First-principles data

| Formula | Symmetry | System | Theory | Remark | Result |
|---|---|---|---|---|---|
| WAg(100) surface | Cmme | 4.7 Å film | r2SCAN+SOC | - | work function 4.25 eV |
| MgV5Ru6 | - | (001) film, about 13 Å thick ({110} on the underlying cubic axes), with Os for the outermost Ru | vdW-DF3-opt1 | - | work function 5.17 eV |
| Ba2Sr2Ca3 | P-1 | - | r2SCAN+SOC | - | density of states within about 0.2 eV of the Fermi level 1.253 states/eV per atom |
| HfTa5N6 | P-3m1 | point defect P_{N} (site 3 of 3), 1 in 24 | mBEEF | doubtful: it includes the strain energy of another functional's geometry | substitution energy 2.30 eV |
| TaGaOCl4 | C2 | sheet, 1 layer | r2SCAN | - | hole mass (harmonic mean over directions) 0.704 m_e |
| Mg3Al | Fmmm | - | PBEsol | doubtful: it relaxed to a cell whose proportions differ from the given one's by over 8% | density of states within about 0.4 eV of the Fermi level 0.404 states/eV per atom |
| MgLa2(110) surface | P4/mmm | 7.9 Å film | HSEsol | - | theoretical band gap 0.00 eV |
| YbAuSb(10-10) surface | P63mc | 4.0 Å film | SCAN+rVV10 | doubtful | density of states within about 0.2 eV of the Fermi level 0.317 states/eV per atom |